Computed values

Compound, Space group, System, Functional, Remark, Result
Ta2W3MoN6, Cm, "neutral N vacancy (next to 1 Ta and 5 W), 36-atom cell, from the pure elements", DFT-PBEsol, -, formation enthalpy 0.59 eV
Mo2 Ni1 Rh1, "Pmmm, No. 47", "neutral rhodium-site vacancy, 32 atoms per supercell", DFT-PBEsol, -, density of states within about 0.4 eV of the Fermi energy 0.848 states/eV per atom
Al6 As5 P1, "Cm, No. 8", -, DFT-PBEsol, -, lowest zone-center optical phonon frequency (negative if imaginary) 72.76 cm^-1
Sc2SeS, R3m, "(11-20) surface, 10.9 Å film", DFT-PBEsol, -, workfunction 3.23 eV
Ba2 In1 O1 Sr1, "P4/mmm, No. 123", "neutral barium-site vacancy, 40 atoms per supercell", hybrid DFT (HSE06), -, density of states within about 0.4 eV of the Fermi energy 0.540 states/eV per atom
Ba2 Fe1 Hf1 O6, "Fm-3m, No. 225", "neutral oxygen-site vacancy, relative to the pure elements, supercell of 30 atoms", DFT (r2SCAN), -, formation enthalpy 2.09 eV
SnZnSeTe, P63mc, "sheet, 1 layer", rVV10, -, formation energy per atom -0.25 eV/atom
Pb4GeSe5, I4, -, SevenNet-0 (machine-learned potential), -, V/N 29.2 Å³ per atom
Mo12 Pb1 Rh3, "Fm-3, No. 202", -, DFT (r2SCAN), -, density 11.00 g/cm^3; mean nearest-neighbour (NN) spacing 2.542 Å; lattice parameter along the a axis 10.02 Å; average distance from Rh to its 12 nearest neighbors 2.781 Å; average distance from Pb to its 12 nearest neighbors 2.867 Å
Ba3 Mg2 Zn1, "P4/mmm, No. 123", "cadmium on the zinc site, site fraction 1/4", DFT (r2SCAN), -, lattice parameter along the a axis 4.216 Å; cell length c 13.29 Å; mean dopant-site bond length (CN = 8) 3.621 Å; lattice volume change on a per-atom basis 1.028 %
(001) Cu4 Y1 surface, "I4/mmm, No. 139", 8.9 Å slab, DFT (r2SCAN), -, surface energy per unit area 1.25 J m⁻²
N3 Ti4, "Cmmm, No. 65", "neutral titanium-site vacancy (4-fold site), 28 atoms per supercell", OFR2, -, density of states within about 0.4 eV of the Fermi energy 0.420 states/eV per atom
ScFeAl5, P4/mmm, "neutral Sc-on-Al antisite (12-fold site), 28-atom cell", rSCAN, "doubtful: the average over energy may be far from the value at the Fermi level itself, and can even change the other way", density of states within about 0.4 eV of the Fermi energy 0.461 states/eV per atom
Bi2O2BrI, -, "neutral I-on-Br antisite in a sheet, 24-atom cell", hybrid DFT (HSE06), -, theoretical max. energy gap near EF 2.303 eV; theoretical energy separation between the highest filled and lowest empty states 2.303 eV
neodymium ruthenate, "I41/amd, No. 141", -, DFT-PBEsol, -, lattice parameter along the a axis 7.216 Å; cell length c 10.21 Å
tantalum phosphide, "I41md, No. 109", "neutral nitrogen interstitial defect, 36 atoms per supercell", DFT (r2SCAN), -, max. displacement of host atoms 0.149 Å
Bi1 I2 La1 O2, "P4mm, No. 99", -, HSE06+D3, -, strong optical absorption onset E_onset at 10 μm⁻¹ 3.932 eV; spectral reflectance at 589 nm 17.39 %; n at 589 nm 2.430; Im(ñ) at 589 nm 0.000; n at 193 nm 2.448; Im(ñ) at 193 nm 1.866
Ta2Co3Ni3Al4, I4/mmm, -, DFT-PBEsol, -, polycrystalline longitudinal sound velocity 5.776 km s⁻¹; isotropic aggregate VS 3.003 km s⁻¹; elastic Debye temperature θD 434.4 K
(11-20) Ga1 H1 P1 Rb1 surface, "P3m1, No. 156", 5.9 Å slab, DFT-PBEsol, -, surface energy per unit area 0.45 J m⁻²
Ag8 Cu4 La1, "C2/m, No. 12", "gold on the silver site (14-fold site), site fraction 1/16", DFT (r2SCAN), -, density of states within about 0.4 eV of the Fermi energy 0.339 states/eV per atom
Ga1 O7 Sc1 Si2, "C2, No. 5", -, hybrid DFT (HSE06), -, V/N 10.9 Å³ per atom
W2MoSi5C8, R3m, -, r2SCAN+SOC, -, density of states within about 0.4 eV of the Fermi energy 0.308 states/eV per atom
Au7 Ba2 Sn1, "P-4m2, No. 115", -, r2SCAN+SOC, -, density of states within about 0.4 eV of the Fermi energy 0.353 states/eV per atom
Ti3GaC, C2/m, -, DFT-PBEsol, -, density of states within about 0.4 eV of the Fermi energy 0.773 states/eV per atom